Simulation summary

| Crystal | Space group | Case | Method | Remark | Result |
|---|---|---|---|---|---|
| Cd3HgSSe3 | Pm | - | HSE06 | - | threshold energy for strong absorption (10 per micrometer) 2.885 eV; R at 589 nm 18.43 %; real part of the complex refractive index at 589 nm 2.466; extinction coefficient at 589 nm 0.281; real part of the complex refractive index at 193 nm 2.119; extinction coefficient at 193 nm 1.221 |
| IrLaSbO6 | P312 | -4.5% (0001) biaxial strain | PBEsol | - | net magnetic moment μ 0.11 μB per atom |
| In5NAs2Sb2 | R3m | - | HSE06 | - | calculated bandgap energy 0.00 eV |
| CrRuP | Pnma | at 2.5 GPa | PBEsol | - | largest local magnetic moment (spin contribution) 2.289 μ_B; median of the optical transition energies 1.438 eV |
| NiIr2 | P-3m1 | - | WC | - | density of electronic states g(E) within roughly 0.2 eV on either side of the Fermi level 1.309 states/eV per atom; average vF 3.924 10⁵ m/s |
| PtCu15 | P-6m2 | - | PBEsol | - | density of electronic states g(E) within roughly 0.4 eV on either side of the Fermi level 0.356 states/eV per atom |
| C2H6Cd | P2_1/c | - | LDA | - | calculated direct band gap 3.803 eV |
| Cu5Pt3 | P4mm | - | HSE06 | doubtful: it includes the strain energy of another functional's geometry | E_f -0.13 eV atom⁻¹ |